Calculated properties

freestanding HfO2 membrane with (010) faces and 6 cation layers, derived from the monoclinic P21/c polymorph, both in-plane lattice parameters strained by +3%, bare faces | PBEsol on r²SCAN+rVV10 geometries (remark: not checked against measurements) | γ_surf (mean of both faces, relative to the equally strained crystal): 1.65 J m-2 | total energy minus that of the strain-free bulk P21/c structure: 529.5 meV per cation | total energy of the uncleaved crystal at matching strain relative to that of undeformed monoclinic bulk (space group P21/c): 49.4 meV per cation | absolute difference in E_vac between the top and bottom surfaces: 0.00 eV
reaction MoH2Cp2* → MoH2(Cp)* + (Cp)* on Mo(110) precovered with 11.4 O per nm², supercell area of 1.75 nm² | rev-vdW-DF2 (remark: the layer has a lower arrangement that the search missed; the barrier may be far too high, as the path may not begin at the reactant's lowest pose) | Mo–C distance in the transition state, breaking bond: 3.12 Å | abs(ν_imag) at the TS, rigid slab: 129 cm-1 | net Bader charge of the adsorbate at the transition state: -0.33 e | ZPE(TS) − ZPE(reactant state): -0.01 eV
AlCpI adsorbed on Al-terminated γ-TiAl(110) | rev-vdW-DF2 | Bader net charge Q_ads: -0.79 e | change in work function due to adsorption of one adsorbate per 1.37 nm²: -0.05 eV | maximum harmonic vibrational wavenumber of the adsorbate: 3138 cm-1
CH3NHC(ads) on Ru(0001) | optB88-vdW//rev-vdW-DF2 (remark: the same calculation in rev-vdW-DF2 missed its lab check) | formation energy taking CH4(g), NH3(g) and H2(g) as reference states: 1.21 eV
cubic Rh (metallic rhodium) [Fm-3m], random distribution of Si on the Rh sublattice, defect-to-lattice-site ratio 2.9:100 | r²SCAN on PBEsol geometries | approximate Rh share of the projected DOS at the Fermi level: 100 % | approximate Si share of the projected DOS at the Fermi level: 0.0 %
3R-MoS2 [R3m], interstitial Co | hybrid DFT (HSE06) (remark: a lower state may be missing; this method missed its lab check) | minimum stable charge state: 0.00 e
gaseous Nb(NtBu)(OH)2, name: (tert-butylimido)dihydroxoniobium | r²SCAN-D4//ωB97X-D3(BJ) (remark: not checked against measurements) | IP_vert: 7.07 eV | first adiabatic ionization energy: 6.65 eV | EA_vert: 0.43 eV | adiabatic electron affinity: 0.60 eV | E(neutral) − E(anion) at the anion's equilibrium geometry: 0.60 eV
zinc-blende GeSi [F-43m], Pd on Ge's site, ordered model, neutral | r²SCAN + T-matrix and Boltzmann transport (remark: this method missed its lab check; rough, as it's largely extrapolated to long waves; rough, as its electronic state depends on the k-points; the real, disordered material conducts heat much less well; rough, as an atom is too loosely held to be harmonic) | phonon thermal conductivity at room temperature and a defect density of 1 × 10²¹ cm⁻³: 4.24 W/m·K
amorphous In-Ga-Zn oxide (In:Ga:Zn = 4:1:1), hydroxyl's H at interstitial H (charge +1) | HSE06 on r²SCAN geometries (remark: such values missed their lab check, which had only other elements; a learned potential made the glass; some sites aren't minima in HSE06; some sites include a lasting rearrangement of the glass) | size of the quadrupole coupling C_Q of ²H (mean over the 5 sites where its O is bonded to 3 In): 0.240 MHz
low-density SiO2 glass, one HF molecule, at the minimum-energy site of one simulation cell, centre 2.49 Å from the closest atom of the guest-free glass, closest contact H···O = 1.59 Å | PBE0-D3(BJ) on r²SCAN+rVV10 geometries (remark: not checked against measurements; the glass is a bond-switching model) | dissolution energy (referenced to the free gas, negative if favorable): -0.41 eV
gaseous W(CO)5(CNMe), name: pentacarbonyl(methyl isocyanide)tungsten | r²SCAN-D4//ωB97X-D3(BJ) (remark: not checked against measurements) | IP_vert: 7.81 eV | first adiabatic ionization energy: 7.81 eV
CH3NH2* → CH3NH* + H* on Hf/N-terminated HfN(100) | harmonic transition-state theory on r²SCAN+rVV10//rev-vdW-DF2 (remark: the same calculation in rev-vdW-DF2 missed its lab check on barriers; the program warned about an electronic state; the barrier may be too low, as DFT didn't follow the whole path) | log10 k_fwd (s⁻¹) at 200 °C: 3.4 | log10 k_fwd (s⁻¹) at 300 °C: 5.1 | log10 k_fwd (s⁻¹) at 400 °C: 6.2 | common logarithm of the rate constant of the back reaction in s⁻¹ per site, at 300 °C and unit coverages: -1.5 | log10 of the reactive sticking coefficient at 300 °C: -0.4
the gas-phase dissociative electron attachment e⁻ + SnF2(OH) → SnF2⁻ + OH | ωB97M-V//ωB97X-D3(BJ) (remark: not checked against measurements) | 0 K thermochemical threshold energy: 0.50 eV
silicon-doped HfO2 in the non-polar orthorhombic Pbcn structure, with Si on 3.12% of cation sites and uncompensated V_O on 1.56% of O sites, cell and ions relaxed to zero stress, single Hf31SiO63 SQS cell | DFT (PBEsol) (remark: not checked against measurements) | shortest pseudocubic lattice parameter: 4.897 Å | intermediate edge length of the pseudocubic cell: 5.168 Å | length of the longest pseudocubic cell edge: 5.704 Å
low-density a-InGaZnO4 (ρ = 5.53 g/cm³), O atom (bonded to 1 Ga and 3 Zn at 1.83 to 2.23 Å), undefected host, quenched structure no. 5 | r²SCAN with semicore states (remark: such values missed their lab check; a learned potential made the glass) | ¹⁷O QCC (C_Q): -2.40 MHz
reaction Ir(CH2CHCHCH2)(Cp)* + O* → Ir(CH2CHCHCH2)* + cyclo[CH(O)CHCHCHCH]* on Ir(111) | r²SCAN+rVV10//rev-vdW-DF2 (remark: this method puts whole depositions too far uphill) | reaction energy at infinite separation of the adsorbed species: -2.72 eV